First-principles data

alpha-quartz SiO2 in P3221, interstitial O next to interstitial O, charge 0, spin 1, about C1 symmetry, nucleus: O with 1 O at 1.20 Å, part of the defect, 1.2 Å from the atom with the most spin; PBEsol on HSE06 geometries; ¹⁷O A_iso: -11.3 MHz; anisotropic part b of the ¹⁷O hyperfine interaction (A∥ = a_iso + 2b): 41.2 MHz; ¹⁷O nuclear quadrupole coupling e²Qq/h: -8.63 MHz; N↑ − N↓ in the atom's Voronoi cell: 0.909 electrons